First-principles data

According to r²SCAN, BeHCl (space group I-4m2) has an E_f of -0.84 eV atom⁻¹.
According to r²SCAN, CaThP2O8 (space group Pc) has an E_f of -3.21 eV atom⁻¹.
According to r²SCAN, BiBa2 (space group I4/mmm) has an E_f of -0.99 eV atom⁻¹.
At the r²SCAN level, PbTl5Ba5 (space group P-6m2) shows an E_f of -0.51 eV atom⁻¹.
At the r²SCAN level, Zr3P (space group Pnma) shows an E_f of -0.93 eV atom⁻¹.
According to PBEsol, TaUFrO6 (space group P2_1/m) has an E_f of -2.88 eV atom⁻¹.
At the r²SCAN level, TiH2 (space group P6_3/mmc) (without spin polarization) shows an E_f of -0.46 eV atom⁻¹. Experimentally, TiH2 (phase not stated) has a formation enthalpy of -34.5 kcal/mol (298 K).
At the r²SCAN level, GeSi2C3 (space group Cmc2_1) shows an E_f of -0.07 eV atom⁻¹.
According to r²SCAN, MgLa4O6Te (space group P4/mmm) has an E_f of -3.33 eV atom⁻¹.
At the r²SCAN level, CoTcSc2 (space group Fm-3m) shows an E_f of -0.14 eV atom⁻¹.
According to r²SCAN+U, NaLi2CoF6 (space group R3) has an E_f of -2.74 eV atom⁻¹.
According to r²SCAN+rVV10, ZnHg2Tl2Se4 (space group C2/c) has an E_f of -0.45 eV atom⁻¹.